Simulation summary

crystal  case  theory  remark  result
CoCp2 adsorbed on amorphous SiO2 with 4.1 OH per nm²  coverage 0.69 per nm², intact  HSE06-D3//r2SCAN+rVV10  the same calculation in r2SCAN+rVV10 missed its lab check; one small patch, and a learned potential made the glass; the surface is metastable, as it has a lower form  adsorption energy (negative if bound) -0.97 eV
Pt(MeCp)Me3 adsorbed on Ge(100)-(2×1), with one H on each dimer atom  coverage 0.78 per nm², intact  HSE06-D3//r2SCAN+rVV10  not checked against measurements  adsorption energy (negative if bound) -0.71 eV
MeSO3H adsorbed on β-Si3N4(0001) with 6.0 F and 6.0 NH per nm²  coverage 0.67 per nm², intact  HSE06-D3//r2SCAN+rVV10  not checked against measurements  adsorption energy (negative if bound) -0.76 eV
H2O on GaN(0001) with 0.75 F per top Ga atom  coverage 0.95 per nm², intact  HSE06-D3//r2SCAN+rVV10  not checked against measurements; the slab has an unscreened polarization field; a bond of the surface opens  adsorption energy (negative if bound) -1.90 eV
atomic N adsorbed on TiN(111), with a full layer of O in the places of the next N  coverage 1.08 per nm²  vdW-DF2  not checked against measurements; an idealized termination; a bond of the surface opens  adsorption energy (negative if bound) -2.99 eV; adsorption energy (against half a free N2 molecule) 2.12 eV
PMe3 adsorbed on bare Cu(111)  coverage 1.14 per nm², intact  vdW-DF2  the same calculation in r2SCAN+rVV10 missed its lab check  adsorption energy (negative if bound) -0.99 eV
CH2CCH2(ads) on Mo(321)  -  rev-vdW-DF2  this method missed its lab check  adsorption energy (negative if bound) -3.04 eV; formation energy (against CH4(g) and H2(g)) 1.66 eV
tBuNH2 adsorbed on bare Si(100), with buckled dimers (p(2×2))  coverage 0.85 per nm², intact  HSE06-D3//r2SCAN+rVV10  the same calculation in r2SCAN+rVV10 missed its lab check  adsorption energy (negative if bound) -2.00 eV
EtOH adsorbed on amorphous HfO2 with 6.7 F per nm²  coverage 0.84 per nm², intact  rev-vdW-DF2//r2SCAN+rVV10  not checked against measurements; one small patch, and a learned potential made the glass; the surface is metastable, as it has a lower form; a bond of the surface opens  adsorption energy (negative if bound) -1.41 eV
cyclo[CH2CH2CH2CH2CHCH] adsorbed on Al-terminated γ-TiAl(110)  -  optB88-vdW//rev-vdW-DF2  the same calculation in rev-vdW-DF2 missed its lab check  adsorption energy (negative if bound) -0.64 eV; formation energy (against CH4(g) and H2(g)) 4.57 eV
Ti(NMe2)4 adsorbed on bare AlN(10-10)  coverage 0.59 per nm², intact  ωB97M-V//r2SCAN+rVV10  not checked against measurements; partly dissociated, with a bond stretched by over 18%  adsorption energy (negative if bound) -4.99 eV
AlH2I on Al/Sc-terminated Al3Sc(111)  -  RPBE//rev-vdW-DF2  the same calculation in rev-vdW-DF2 missed its lab check; some starts fell apart, so it may be short-lived  adsorption energy (negative if bound) -1.18 eV; formation energy (against Al(s), HI(g) and H2(g)) -1.30 eV
(bis(trimethylsilyl)amido)diethylindium adsorbed on hydroxylated α-Al2O3(0001), with 15.3 bridging OH per nm²  coverage 0.73 per nm², intact  HSE06-D3//r2SCAN+rVV10  not checked against measurements  adsorption energy (negative if bound) -1.80 eV
CH3I on Al/Rh-terminated RhAl(110)  -  r2SCAN+rVV10//rev-vdW-DF2  the same calculation in rev-vdW-DF2 missed its lab check  adsorption energy (negative if bound) -1.05 eV; formation energy (against CH4(g), HI(g) and H2(g)) -0.32 eV
H2 adsorbate on a bare β-Ga2O3(010) slab  coverage 0.73 per nm², intact  r2SCAN+rVV10  the surface is metastable, as it has a lower form; at best metastable, as a reacted form is lower in r2SCAN+rVV10  adsorption energy (negative if bound) -0.26 eV
aniline adsorbed on a free monolayer of h-BN  coverage 0.74 per nm², intact  RPBE-D3//r2SCAN+rVV10  not checked against measurements  adsorption energy (negative if bound) -0.51 eV